## C vacancy with N in place of Si beside it near the interface of SiO2 on the polar faces of 4H-SiC, 3.8 Å from the SiO$_{2}$/4H-SiC(0001) Si-face interface (interface 1), on the 4H-SiC side
HSE results
remark: one site in one model; shallow levels aren't counted; the defect moves or rebonds away from this site; includes a wider rearrangement of the stack; a broken-symmetry spin state
thermodynamically stable charge state with E$_{F}$ at the 4H-SiC valence band maximum: 0.00 e
q at E$_{F}$ = E$_{CBM}$ (4H-SiC): -3 e

## WF$_{6}$ adsorbed on the α-quartz SiO$_{2}$ (0001) surface (9.7 geminal silanols nm⁻²), coverage 0.70 × 10¹⁴ cm⁻², molecular state
rev-vdW-DF2//r2SCAN+rVV10 results
remark: the same calculation in r2SCAN+rVV10 missed its lab check
energy of adsorption, negative when adsorption is favorable: -0.23 eV